Simulation summary

When a freestanding (100)-oriented ZrO2 thin film 6 cation layers thick, cut from the ferroelectric orthorhombic Pca2_1 phase (polar c direction, nothing adsorbed, each 51 Å² 1×2 cell with 1 O vacancy and 2 Dy in place of Zr, Dy in the top cation plane) is calculated with PBEsol on r2SCAN+rVV10 geometries (remark: the same calculation in r2SCAN+rVV10 missed its lab check; the doped film is only metastable; the doped film is only metastable with the dopants in the middle; includes a rearrangement of a face with the dopants in the middle), the ΔE_seg(Dy) relative to the middle of the film, < 0 if favorable is -0.361 eV per Dy.